ZrO2 (P42/nmc), +3% uniaxial strain along [110] by DFT (PBEsol) -> minimum optical phonon frequency ω_min at the Γ point (imaginary modes negative) 77.23 cm-1, average electronic part of the relative permittivity 5.618, orientationally averaged refractive index in the long-wavelength limit 2.370; vs experiment: ZrO2 (tetragonal, P42/nmc): refractive index = 2.05 (film, visible region, approximate); unstrained ZrO2 (tetragonal, P42/nmc): electronic permittivity = 4.9 (orientation average)
LaBiRu2O6 (R3, #146) by MACE-MPA-0 (machine-learned potential) -> minimum optical phonon frequency ω_min at the Γ point (imaginary modes negative) 72.41 cm-1